Simulation summary

- MnFe5Ni6 (P4/mmm), (001) plane strained biaxially by -1%: MACE-MPA-0 (machine-learned potential) energy relative to the unstrained structure 1.727 meV atom⁻¹, average in-plane stress (tensile positive) -2.474 GPa